1. MnTa2NbS6 (P-1): r2SCAN (remark: the magnetic order is undecided) total magnetic moment per atom 0.00 μB/atom
2. La2TaVO8 (Cm): r2SCAN total magnetic moment per atom 0.00 μB/atom
3. ZrNb2WO4(AsO4)4 (I4): r2SCAN+rVV10 total magnetic moment per atom 0.00 μB/atom
4. GaSn2Si2 (I-4): r2SCAN+rVV10 total magnetic moment per atom 0.00 μB/atom
5. ordered YTe0.75Se0.25 (P-3m1): r2SCAN+rVV10 total magnetic moment per atom 0.00 μB/atom
6. NaLa3O4 (Pm-3m): r2SCAN total magnetic moment per atom 0.00 μB/atom
7. PbCu2SiSe4 (P3121): r2SCANh total magnetic moment per atom 0.00 μB/atom
8. CdInGaSnO6 (R3): HSE06 total magnetic moment per atom 0.00 μB/atom
9. ZnP2N4 (I-42d): r2SCAN total magnetic moment per atom 0.00 μB/atom
10. NdPt2B2C (I4/mmm): r2SCAN (remark: 4f moments left out) total magnetic moment per atom 0.00 μB/atom
11. RbIn5Te8 (I-4m2): r2SCAN+rVV10 total magnetic moment per atom 0.00 μB/atom
12. MgVRu2 (Fm-3m): r2SCAN total magnetic moment per atom 0.00 μB/atom
13. TiSb2O5 (P21/m): HSE06 total magnetic moment per atom 0.00 μB/atom
14. TlAcO3 (P21/m): r2SCAN total magnetic moment per atom 0.00 μB/atom
15. In3Te4 (R-3m): rev-vdW-DF2 total magnetic moment per atom 0.00 μB/atom
16. lithium disilicate (Pbcn): r2SCAN total magnetic moment per atom 0.00 μB/atom
17. Ru2Ga2Ge6Te3 (P-6m2): r2SCAN total magnetic moment per atom 0.00 μB/atom
18. Si19As6H6F4 (P3): r2SCAN total magnetic moment per atom 0.00 μB/atom
19. HfGe4S6 (P-1): r2SCAN+rVV10 total magnetic moment per atom 0.00 μB/atom
20. Cu3Ag3PbSn3Si6P12 (R3m): r2SCAN total magnetic moment per atom 0.00 μB/atom
21. Ru2Te5 (Pbcn): r2SCAN+rVV10 total magnetic moment per atom 0.00 μB/atom
22. MoTc2Si (P42/mmc): r2SCAN total magnetic moment per atom 0.00 μB/atom
23. TiV4C4 (C2/m): PBEsol total magnetic moment per atom 0.00 μB/atom
24. monoclinic V6C5 (C2/m): r2SCAN total magnetic moment per atom 0.00 μB/atom
25. CrB-type calcium monosilicide (Cmcm): r2SCAN total magnetic moment per atom 0.00 μB/atom
26. Ta2SiTe4 (P-1): r2SCAN+rVV10 total magnetic moment per atom 0.00 μB/atom
27. sulvanite-type copper tantalum selenide (P-43m): r2SCAN+rVV10 total magnetic moment per atom 0.00 μB/atom
28. vaterite calcium carbonate (Cc model): r2SCAN total magnetic moment per atom 0.00 μB/atom
29. Co7Si6O12Cl14 (P-3): r2SCAN+U+rVV10 total magnetic moment per atom 0.00 μB/atom
30. SbSe (Cmce): r2SCAN+rVV10 total magnetic moment per atom 0.00 μB/atom
31. MgHgCd (I4mm): r2SCAN+rVV10 total magnetic moment per atom 0.00 μB/atom
32. PbThTeO6 (P212121): PBEsol total magnetic moment per atom 0.00 μB/atom